First-principles data

Crystal  Space group  System  Method  Result  experimental value
Ag2HgO2  No. 139  -  DFT-PBEsol  electronic density of states near the Fermi level (within about 0.2 eV) 0.283 states/eV per atom  -
Hf2Au  No. 139  -0.75% uniaxial strain along [100]  DFT-PBEsol  length of lattice vector c 11.61 Å; density ρ 15.44 g/cm3; ⟨dNN⟩ 2.945 Å; shortest Au–X distance (X in the first shell) 2.945 Å; maximum distance from Au to its first-shell neighbors 3.217 Å; average strain perpendicular to the loading direction 0.257 %  unstrained Hf2Au (C11b, I4/mmm): a = 3.231, c = 11.606 Å
GaAl2As2Sb  No. 156  -  HSE03  theoretical Eg 0.69 eV  -
Cu3SiTe  No. 47  -  PET-OMAD-S (machine-learned potential)  mean atomic volume 16.9 Å^3/atom  -